DFT results

* CdSn2O5 (space group Cmcm): r2SCAN+rVV10 rigidity modulus 43 GPa, tensile modulus 118 GPa
* CuScO2 (space group P2/c), wavelength: 193: HSE06 with independent particles HSE06 absorption coefficient at 193 nm 58.43 per μm, HSE06 high-frequency dielectric constant in the independent-particle approximation 4.35, V_d (HSE06 bands) 18.4
* SrNbO3 (space group Pnma), (100) surface: r2SCAN work function 2.73 eV
* TiSeS (space group P3m1): r2SCAN+rVV10 D_calc 4.23 g/cc, energy above the lowest-energy combination of other phases 0 meV per atom, cohesive energy 4.98 eV/atom, density of states at the Fermi level 0.06 per eV per atom
* FeNiB2 (space group I4_1md): r2SCAN magnetization M 0.00 μ_B/atom
* Sr6La2Al4O15 (space group Cc): HSE06 magnetization M 0.00 μ_B/atom
* LiScRhSb (space group F-43m), (331) slab: PBEsol (remark: may be polar) γ_surf 1.34 J/m^2
* Fe5O6 (space group Cmc2_1): r2SCAN+U with independent particles and r2SCAN+U's gap difference in optical absorption threshold between polarizations 0.20 eV, ε_∞ (IPA) 5.95, α at λ = 589 nm 1.62 per μm, theoretical maximum solar cell efficiency for a film 30 nm thick 1.8 %